First-principles data

Q: What does DFT-PBEsol give for Ni_2 cluster on monolayer WSe2 (unreacted with the surface) (remark: the same calculation in r2SCAN+rVV10 missed its lab check; an atom lies within the surface; the flat form isn't level)?
A: The energy of the heaped or upright form less the flat-lying form is 1.42 eV.

Task: estimate the rev-vdW-DF2 result for 6-atom Ni cluster on α-cristobalite SiO2(101) with 4.9 F per 100 Å² (unreacted with the surface) (remark: the same calculation in r2SCAN+rVV10 missed its lab check; rests on an intact structure that is metastable against reacting with the surface; the flat form isn't level).
Answer: energy of the heaped or upright form less the flat-lying form -1.40 eV

Q: What does DFT-PBEsol give for Rh_6 on clean TaC(100) (unreacted with the surface) (remark: the same calculation in r2SCAN+rVV10 missed its lab check; a larger cell may hold a lower, longer shape)?
A: The energy of the heaped or upright form less the flat-lying form is 0.36 eV.

Q: What does r²SCAN+rVV10 give for a 2-atom Au cluster on W(110) (unreacted with the surface) (remark: this method missed its lab check)?
A: The energy of the heaped or upright form less the flat-lying form is 2.14 eV.

Task: estimate the r²SCAN+rVV10 result for Ru_4/hydroxylated α-Al2O3(0001) with 15.3 μ-OH per nm² (unreacted with the surface) (remark: this method missed its lab check; its magnetic state differs between methods; the flat form isn't level).
Answer: energy of the heaped or upright form less the flat-lying form -0.29 eV

Task: estimate the RPBE result for Mo_5 on clean ZrN(100) (unreacted with the surface) (remark: the same calculation in r2SCAN+rVV10 missed its lab check; the program warned about an electronic state).
Answer: energy of the heaped or upright form less the flat-lying form -0.70 eV

Task: estimate the rev-vdW-DF2 result for Nb_5 cluster on monolayer MoS2 (unreacted with the surface) (remark: the same calculation in r2SCAN+rVV10 missed its lab check; rests on an intact structure that is metastable against reacting with the surface).
Answer: energy of the heaped or upright form less the flat-lying form -1.34 eV

Q: What does r²SCAN+rVV10 give for Mo(110)-supported Au2 cluster (unreacted with the surface) (remark: this method missed its lab check; the heaped form may be barely stable, or a saddle)?
A: The energy of the heaped or upright form less the flat-lying form is 2.16 eV.

Task: estimate the r²SCAN+rVV10 result for a 2-atom Co cluster on TiN(111) terminated by a complete NH layer at the positions of the next N layer (unreacted with the surface) (remark: this method missed its lab check; rests on an intact structure that is metastable against reacting with the surface; an idealized termination).
Answer: energy of the heaped or upright form less the flat-lying form 1.22 eV

Task: estimate the r²SCAN+rVV10 result for a supported Rh_4 cluster on NH2- and NH-covered β-Si3N4(10-10) (4.5 and 4.5 per nm², respectively) (unreacted with the surface) (remark: this method missed its lab check; may include a change of the surface itself; an atom lies within the surface; a lower flat form between the capping groups may have been missed; the flat form isn't level).
Answer: energy of the heaped or upright form less the flat-lying form -0.53 eV

Task: estimate the DFT-PBEsol result for magnesium cluster (n = 6) on a graphene support (unreacted with the surface) (remark: the same calculation in r2SCAN+rVV10 missed its lab check; a larger cell may hold a lower, longer shape; the flat form may be barely stable, or a saddle).
Answer: energy of the heaped or upright form less the flat-lying form -0.51 eV

Task: estimate the r²SCAN+rVV10 result for the m-HfO2(-111)-supported Ta_2 cluster (bare support) (unreacted with the surface) (remark: this method missed its lab check; rests on an intact structure that is metastable against reacting with the surface; the heaped form may be barely stable, or a saddle).
Answer: energy of the heaped or upright form less the flat-lying form 2.79 eV

Q: What does r²SCAN+rVV10 give for Rh_2 on Si(111):CH3, one CH3 per outermost Si atom (unreacted with the surface) (remark: this method missed its lab check; may include a change of the surface itself; a lower flat form between the capping groups may have been missed; rests on an intact structure that is metastable against reacting with the surface)?
A: The energy of the heaped or upright form less the flat-lying form is -1.27 eV.

Task: estimate the r²SCAN+rVV10 result for a 5-atom In cluster on Al(111) (unreacted with the surface) (remark: this method missed its lab check).
Answer: energy of the heaped or upright form less the flat-lying form 0.42 eV

Q: What does r²SCAN+rVV10 give for a cluster of 6 Pt atoms on a 1L h-BN sheet (unreacted with the surface) (remark: this method missed its lab check; the program warned about an electronic state; the flat form isn't level)?
A: The energy of the heaped or upright form less the flat-lying form is -1.60 eV.

Q: What does rev-vdW-DF2 give for Cu_6 on bare Ge(100)-p(2×2) with tilted (buckled) dimers (unreacted with the surface) (remark: the same calculation in r2SCAN+rVV10 missed its lab check; an atom lies within the surface)?
A: The energy of the heaped or upright form less the flat-lying form is -0.26 eV.